Formula & Space group & Case & Theory & Remark & Specific surface energy [J/m²] \\
\hline
(10$\bar{1}$6) Y$_4$SiN$_3$ surface & No. 194 & - & r²SCAN & - & 1.51 \\
BaAuGa & P213 & (201) surface & r²SCAN+rVV10 & - & 0.88 \\
(11$\bar{2}$1) NiAs-type CuSn surface & No. 194 & - & r²SCAN & - & 0.90 \\
(221) BaPd$_3$Au$_2$ surface & No. 65 & - & r²SCAN & - & 1.09 \\
Y4Te5S & C2/m & (100) surface & r²SCAN+rVV10 & - & 0.41 \\
LaCuGa3 & I4mm & (110) surface & r²SCAN & - & 1.24 \\
(10$\bar{1}$3) Cu$_2$HfGa surface & No. 194 & - & r²SCAN & - & 1.96 \\
BaBiO$_2$(NO$_3$) & No. 8 & (010)-oriented surface & r²SCAN+rVV10 & perhaps lowered by a distortion & 1.26 \\
(110) Be$_{32}$Se$_{31}$Cl surface & No. 215 & - & r²SCAN & - & 0.52 \\
(131) LaY$_2$Te$_4$ surface & No. 63 & - & r²SCAN+rVV10 & - & 0.64 \\
(111) half-Heusler NbCoSb surface & - & - & r²SCAN & - & 1.18 \\
Ni2Ir & Immm & (015) surface & r²SCAN & - & 2.28 \\
(10$\bar{1}$) Mg$_7$Zn$_{16}$SnS$_{24}$ surface & No. 6 & - & r²SCAN & - & 0.44 \\
(010) Ba$_3$O surface & No. 67 & - & LDA & - & 0.27 \\
(11$\bar{1}$) LaNiGa surface & No. 14 & without spin polarization & r²SCAN & - & 1.19 \\
(100) ordered ZnGe$_{0.125}$Si$_{0.875}$Sb$_2$ surface & No. 82 & - & r²SCAN & - & 0.62 \\
(110) MgNiGe$_2$O$_6$ surface & No. 15 & - & r²SCAN+U & - & 1.01 \\
(20$\bar{1}$) InTe$_5$ surface & No. 8 & - & r²SCAN+rVV10 & - & 0.33 \\
TiW3 & Immm & (010) surface & r²SCAN & - & 3.12 \\
(213) Ni$_2$CuIn surface & No. 139 & without spin polarization & r²SCAN & - & 1.64 \\
tetragonal Ti2AgBe2 & #127 & (310) face & r²SCAN & - & 2.38 \\
(10$\bar{1}$0) Y$_3$Sc$_2$Ge$_3$ surface & No. 193 & - & r²SCAN & - & 1.29 \\
(0001) Na$_2$Sn$_2$Ge$_2$O$_7$ surface & No. 147 & - & r²SCAN & - & 0.34 \\
(111) ordered W$_{0.8125}$Mo$_{0.1875}$ surface & No. 38 & - & r²SCAN & - & 3.43 \\
(10$\bar{1}$0) 2H-CuScO$_2$ surface & - & - & r²SCAN & - & 0.91 \\
Li3LaPt2 & P6/mmm & (11-21) surface & r²SCAN & - & 0.82 \\
(110) L12 Ag$_3$Au surface & - & - & r²SCAN & - & 1.07 \\
YAl2 & Fd-3m & (311) surface & r²SCAN & - & 1.40 \\
(20$\bar{2}$1) HoPdSn surface & No. 189 & - & r²SCAN & - & 1.22 \\
(130) ordered Cd$_{0.8}$Zn$_{0.2}$Te surface & No. 82 & - & r²SCAN & - & 0.37 \\
(100) Zr$_3$Ge surface & No. 86 & - & r²SCAN & - & 1.86 \\
(011) Ca$_3$Ni$_2$Ga$_9$ surface & No. 71 & without spin polarization & r²SCAN+rVV10 & - & 1.20 \\